Computed values

C dangling bond (backed by three Si, a C adatom over a second-layer C) with B in place of the C near the interface of SiO2 on the polar faces of 4H-SiC, 0.4 Å into a-SiO2 from interface 1, SiO2/4H-SiC(0001) (Si face) / r2SCAN (remark: one site in one model; not checked against measurements) / passivation reaction energy (negative if exothermic) exchanging atoms with α-rhombohedral B and graphite (Fermi level at mid-gap of 4H-SiC) -1.23 eV